Simulation summary

r²SCAN gives an O atom (bonded to 1 In and 2 Ga; 2.97 Å from the defect) at an O vacancy holding one H (charge +1; as H on metal; the missing O was bonded to 2 Ga and 2 Zn; nearest metals Ga at 1.8 Å, Ga at 1.9 Å, Zn at 2.6 Å, Zn at 3.3 Å and Zn at 3.6 Å) in amorphous InGaZnO4 of low density (5.24 g/cm³) (remark: not checked against measurements; a learned potential made the glass; without the cell's charged background, about 0.2 eV higher per unit of positive charge; with the core hole its sign may differ) an initial-state ΔBE(O 1s) vs. the O mean in the defect-free film of 0.52 eV and an O 1s BE shift (initial state only, same atom, defective minus pristine) of 0.04 eV.